Computed values

[RPBE on rescaled r²SCAN geometries] Cu in Fm-3m, free-standing 3.93 nm thick (100) film, 22 atomic layers, 300 K, current along [011] (remark: not checked against measurements): conductance per unit width in the ballistic limit (Fermi energy shifted by -0.2 eV) = 55.8 G₀/nm, conductance per unit width in the ballistic limit (Fermi energy shifted by -0.1 eV) = 56.3 G₀/nm, conductance per unit width in the ballistic limit (Fermi energy shifted by +0.1 eV) = 58.7 G₀/nm, conductance per unit width in the ballistic limit (Fermi energy shifted by +0.2 eV) = 58.7 G₀/nm
[LAK on r²SCAN geometries] a-GaZnO (Ga:Zn = 5:1), O atom (bonded to 2 Ga and 1 Zn; to 3 Ga and 1 Zn without the defect; 2.42 Å from the defect) at interstitial H (charge +1; as a hydroxyl; nearest metals Ga at 2.5 Å, Ga at 2.5 Å, Zn at 2.5 Å, Zn at 2.5 Å and Ga at 2.6 Å) (remark: such values missed their lab check; a learned potential made the glass; includes a lasting rearrangement of the glass): ¹⁷O QCC (C_Q) = 4.48 MHz
[r²SCAN on r²SCAN+rVV10 geometries] slab model of the monoclinic Hf₀.₅Zr₀.₅O₂ (011) surface (P21/c, free-standing, 8 cation layers), Hf and Zr in alternate planes, in-plane lattice relaxed, with areas as cut, bare (remark: not checked against measurements): surface formation energy (mean of both faces) = 1.64 J/m2, ΔE vs. bulk monoclinic (P21/c) = 482.3 meV per cation, absolute electrostatic potential energy difference between the vacuum regions on either side of the slab = 0.01 eV
[r²SCAN molecular dynamics] rearranged form of amorphous Si3N4 with NH2 and NH, one impact of a neutral 25 eV Ar atom, incident along the normal, on a line that passes 1.32 Å from N 3.1 Å below the top and 1.86 Å from N 2.8 Å below the top, slab at 0 K, at the moment of the greatest force on the projectile (remark: one trajectory, not a mean; a learned potential made the glass): force F exerted on the projectile = 32.8 eV/Å, distance r from the incident particle to the nearest Si atom = 1.62 Å, depth of the impinging particle referenced to the topmost atom of the host (positive downwards) = 2.41 Å, instantaneous projectile kinetic energy = 5.04 eV
[RPBE ΔSCF on r²SCAN+rVV10 geometries] pristine Ru(0001), F atom (in C2H6FSi; bonded to Si, and to Ru of the surface) of reacted SiMe3F (split into C2H6FSi (on Ru) and CH3 (on Ru)), coverage 0.99 per nm² (remark: not checked against measurements; other products may be lower): core-level F 1s binding-energy shift (relative to F bonded to Si in gaseous SiMe3F, after adding the adsorbate-free surface's work function) = -1.77 eV
[LAK on r²SCAN geometries] a-In–Ga–Zn–O with cation ratio In:Ga:Zn = 1:1:2, O atom (bonded to 2 In, 1 Ga and 1 Zn; 3.52 Å from the defect) at an O vacancy holding one H (charge -1; as H on metal; the missing O was bonded to 2 In and 2 Zn; nearest metals Zn at 1.6 Å, In at 1.9 Å, Zn at 2.3 Å, In at 2.8 Å and Zn at 3.5 Å) (remark: such values missed their lab check; a learned potential made the glass; metals trap two of the electrons, and in HSE06 such forms are almost never as stable as charge +1): ¹⁷O QCC (C_Q) = 2.02 MHz
[r²SCAN+rVV10] N atom adsorbed on the clean Al(111) surface, coverage 0.91 per nm² (remark: this method missed its lab check): adsorption energy, defined as E(adsorbate/surface) − E(surface) − E(free adsorbate) = -6.30 eV, E(adsorbate/surface) − E(surface) − ½E(N₂) = -1.50 eV
[DFT-PBEsol] wurtzite GaN co-doped with Mg (16.7% of cation sites) and Zr (16.7% of cation sites), (0001) film at -2% biaxial strain, one quasi-random Ga32Mg8Zr8N48 cell (remark: not checked against measurements): clamped static relative permittivity perpendicular to the c axis = 11.06, static dielectric tensor component ε_33 at fixed strain = 13.14
[optB88-vdW//rev-vdW-DF2] the reaction SiI3N(CH3)2* → SiI2N(CH3)2* + I* on Si-terminated tetragonal WSi2(112) (remark: the same calculation in rev-vdW-DF2 missed its lab check): activation energy from the adsorbed reactant = 0.15 eV, E_TS − E(gas-phase reactant) = -1.15 eV
[rev-vdW-DF2] elementary step MoO₂(NH)Br* → MoO₂NBr* + H* on β-Mo₂N(001) (Mo/N termination) (remark: this method missed its lab check; the program warned about an electronic state): activation energy from the adsorbed reactant = 1.62 eV
[PW6B95-D3(BJ)//ωB97X-D3(BJ)] intermediate in the gas-phase ligand metathesis TaI₅ + AlH₃ → TaHI₄ + AlH₂I, singlet, with both the old and the new bonds (remark: not checked against measurements): ΔH(298 K) relative to separated reactants = -145.0 kJ mol⁻¹
[HSE06 on r²SCAN geometries] a-GaZnO (Ga:Zn = 1:5), O atom (bonded to 4 Zn; 3.25 Å from the defect) at an O vacancy (charge 0; the missing O was bonded to 4 Zn; nearest metals Zn at 1.6 Å, Zn at 1.7 Å, Zn at 1.7 Å, Zn at 1.9 Å and Zn at 3.7 Å) (remark: such values missed their lab check; a learned potential made the glass): ¹⁷O QCC (C_Q) = 4.82 MHz
[hybrid DFT (HSE06)] missing oxygen atom near the interface of o-Hf₀.₅Zr₀.₅O₂(100) on a-Al₂O₃, 0.0 Å into the amorphous Al2O3 from interface 1, total charge 0, reaction: among the atoms of the O vacancy + H2, a step that breaks Al-H and Al-H and forms Zr-H and Hf-H (remark: one path at one site in one model; a more direct path may be much lower; a higher saddle may be missing; more than one step, with one saddle converged; the products have a lower arrangement; not checked against measurements): reverse reaction barrier = 0.95 eV
[r²SCAN+rVV10//rev-vdW-DF2] CH₃C(a) → CH₃(a) + C(a) on the rhodium (211) surface (remark: the same calculation in rev-vdW-DF2 missed its lab check; the slab's lower magnetic state isn't used): activation energy from the adsorbed reactant = 1.22 eV
[r²SCAN+rVV10] (Y, Nb):ZrO₂, antipolar orthorhombic Pbca, Y/(all cations) = 6.25%, Nb/(all cations) = 6.25%, clamped to the polar phase's (001) plane at 0% biaxial strain, in its own lowest orientation, one quasi-random Zr28Y2Nb2O64 cell (remark: not checked against measurements): shortest lattice parameter of the pseudocubic cell = 5.042 Å, second-longest pseudocubic lattice parameter = 5.069 Å, pseudocubic long-axis length = 5.276 Å
[DFT (r2SCAN)] C at the Mo(110)/N-terminated wurtzite AlN(0001̄) coincidence interface, most stable interstitial site, one solute atom per 0.84 nm², matched at 6:5 surface cells, rotated by 19.5°, AlN strained by 1.4% and -0.6% (remark: not checked against measurements; an idealized interface, with no sites tried inside the AlN): energy change on moving the solute from an interstitial site in bulk Mo to the segregation site = -1.10 eV